Computed values

MACE-MPA-0 (machine-learned potential) gives Co4Fe5Pd (space group P4/mmm) a shear modulus (Hill average) of 81.30 GPa, a Young's modulus (Hill average) of 213.7 GPa, an elastic constant C11 of 264.5 GPa, an elastic constant C12 of 138.8 GPa, an elastic constant C13 of 170.1 GPa and an elastic constant C33 of 236.6 GPa.